DFT results

With CHGNet 0.3.0 (machine-learned potential), we obtain for Mg2CrWO8 (Amm2) a lowest optical phonon frequency at Γ (imaginary shown as negative) of 75.85 cm^-1.
With PET-MAD-S 1.6 (machine-learned potential), we obtain for GaV3Ta3Ge (R3, #146) a lowest optical phonon frequency at Γ (imaginary shown as negative) of 100.4 cm^-1.
With MACE-MPA-0 (machine-learned potential), we obtain for Pb2CaSrSe6 (I-42m, #121) a lowest optical phonon frequency at Γ (imaginary shown as negative) of -105.0 cm^-1.
With MACE-MPA-0 (machine-learned potential), we obtain for Sr2ZrTiO6 (Fm-3m) (on the lattice of Ba2ZrTiO6) a lowest optical phonon frequency at Γ (imaginary shown as negative) of -114.1 cm^-1.
With DFT-PBE, we obtain for MgGeSSe (R3m) a lowest optical phonon frequency at Γ (imaginary shown as negative) of 65.32 cm^-1.
Calculations on SiGe (Pmma) with AM05 yield a lowest optical phonon frequency at Γ (imaginary shown as negative) of 100.1 cm^-1.
With DFT-PBEsol, we obtain for C11b CuHf2 (+1.6% biaxial strain in the (001) plane, other dimensions held) a lowest optical phonon frequency at Γ (imaginary shown as negative) of 121.5 cm^-1.
Calculations on Cs2SnBr6 (cesium hexabromostannate(IV)) (Fm-3m, #225) with DFT (r2SCAN) yield a lowest optical phonon frequency at Γ (imaginary shown as negative) of 32.67 cm^-1.
Calculations on Mo2S2SeTe (P3m1, #156) with rVV10 yield a lowest optical phonon frequency at Γ (imaginary shown as negative) of 15.35 cm^-1.
Calculations on TaZnNa2O4 (P-6m2, #187) with SevenNet-l3i5 (machine-learned potential) yield a lowest optical phonon frequency at Γ (imaginary shown as negative) of 36.66 cm^-1.
With DFT-PBE, we obtain for AlGa2P3 (Imm2, #44) a lowest optical phonon frequency at Γ (imaginary shown as negative) of 101.5 cm^-1.
Calculations on an isolated sheet of SnSSe (+4.8% biaxial strain in its plane) with MACE-MPA-0 (machine-learned potential) yield a lowest optical phonon frequency at Γ (imaginary shown as negative) of 130.6 cm^-1.